Simulation summary

Zr3CoBi (P21/m) by DFT-PBEsol → frequency of the lowest Γ-point optical mode (negative values denote imaginary frequencies) 55.74 1/cm
AuIn2SnBi (P3m1) by DFT-PBEsol → frequency of the lowest Γ-point optical mode (negative values denote imaginary frequencies) 48.59 1/cm
Ta2RuPt (I4/mmm) by DFT-PBEsol → frequency of the lowest Γ-point optical mode (negative values denote imaginary frequencies) 111.6 1/cm
VWGeSi3 (P4mm) by MACE-MPA-0 (machine-learned potential) → frequency of the lowest Γ-point optical mode (negative values denote imaginary frequencies) 144.7 1/cm
Y2Pt2In3 (C2/m) by PET-OMAD-S (machine-learned potential) → frequency of the lowest Γ-point optical mode (negative values denote imaginary frequencies) 76.26 1/cm
CaYRh4Sn2 (P-6m2) by PET-OMat-S (machine-learned potential) → frequency of the lowest Γ-point optical mode (negative values denote imaginary frequencies) 54.61 1/cm
V2Mn3CoSi2 (R3m) by DFT-PBEsol → frequency of the lowest Γ-point optical mode (negative values denote imaginary frequencies) 191.0 1/cm
TiSnS2Se2 (Imm2) by PET-OMat-S (machine-learned potential) → frequency of the lowest Γ-point optical mode (negative values denote imaginary frequencies) -77.28 1/cm
Pd7Cu4In (P-1) by SevenNet-0 (machine-learned potential) → frequency of the lowest Γ-point optical mode (negative values denote imaginary frequencies) 37.78 1/cm
LiRaAgAs2 (I-4m2) by PET-MAD-S 1.6 (machine-learned potential) → frequency of the lowest Γ-point optical mode (negative values denote imaginary frequencies) 41.95 1/cm
Mg2Cd3STe4 (Imm2) by SevenNet-0 (machine-learned potential) → frequency of the lowest Γ-point optical mode (negative values denote imaginary frequencies) 25.77 1/cm
Hf6VZn5 (Cmmm) by SevenNet-0 (machine-learned potential) → frequency of the lowest Γ-point optical mode (negative values denote imaginary frequencies) 39.48 1/cm
LaRuIn4 (Pmma) by DFT-PBEsol → frequency of the lowest Γ-point optical mode (negative values denote imaginary frequencies) 56.89 1/cm
Rh2Zn (I4/mmm) by DFT-PBEsol → frequency of the lowest Γ-point optical mode (negative values denote imaginary frequencies) 152.4 1/cm
TaTe5 (Cmcm) by rVV10 → frequency of the lowest Γ-point optical mode (negative values denote imaginary frequencies) 24.72 1/cm
Ba2PtPd (P21/m) by SG4 → frequency of the lowest Γ-point optical mode (negative values denote imaginary frequencies) 43.12 1/cm
ScZr2Zn6 (P6/mmm) by DFT-PBEsol → frequency of the lowest Γ-point optical mode (negative values denote imaginary frequencies) 104.4 1/cm
Ru2Co3 (Immm) by DFT-PBEsol → frequency of the lowest Γ-point optical mode (negative values denote imaginary frequencies) 126.0 1/cm
Sc2ZrZn (P4/mmm) by DFT-PBEsol → frequency of the lowest Γ-point optical mode (negative values denote imaginary frequencies) 124.1 1/cm
MgHf4In5 (P4/mmm) by PET-OMAD-S (machine-learned potential) → frequency of the lowest Γ-point optical mode (negative values denote imaginary frequencies) 25.33 1/cm
Pb2CdSSe2 (Imm2) by DFT-PBEsol → frequency of the lowest Γ-point optical mode (negative values denote imaginary frequencies) 13.01 1/cm
RhCo (C2/m) by MACE-MPA-0 (machine-learned potential) → frequency of the lowest Γ-point optical mode (negative values denote imaginary frequencies) 99.94 1/cm
ScAsTe (P4/nmm) by DFT-PBEsol → frequency of the lowest Γ-point optical mode (negative values denote imaginary frequencies) 71.13 1/cm
NbW4Mo (Amm2) by PET-MAD-S 1.6 (machine-learned potential) → frequency of the lowest Γ-point optical mode (negative values denote imaginary frequencies) 111.4 1/cm
Sr2CuSi (R3m) by PET-OMAD-S (machine-learned potential) → frequency of the lowest Γ-point optical mode (negative values denote imaginary frequencies) 125.5 1/cm
CrPO5 (P4/n) by rVV10 → frequency of the lowest Γ-point optical mode (negative values denote imaginary frequencies) 139.9 1/cm
Sc3Pd2Cu (P4/mmm) by SevenNet-l3i5 (machine-learned potential) → frequency of the lowest Γ-point optical mode (negative values denote imaginary frequencies) 51.85 1/cm
YPd2Zn4 (P42/mnm) by PET-OMat-S (machine-learned potential) → frequency of the lowest Γ-point optical mode (negative values denote imaginary frequencies) 43.05 1/cm
Mg4LaIr2 (P42/mnm) by PET-OMat-S (machine-learned potential) → frequency of the lowest Γ-point optical mode (negative values denote imaginary frequencies) 63.57 1/cm
Ti3InAl2 (P4/mmm) by PET-MAD-S 1.6 (machine-learned potential) → frequency of the lowest Γ-point optical mode (negative values denote imaginary frequencies) 94.44 1/cm
Cd4ZnS4Te (Imm2) by Stillinger-Weber (force field) → frequency of the lowest Γ-point optical mode (negative values denote imaginary frequencies) 48.17 1/cm
Hf2CSe (P63/mmc) by DFT-PBEsol → frequency of the lowest Γ-point optical mode (negative values denote imaginary frequencies) 74.37 1/cm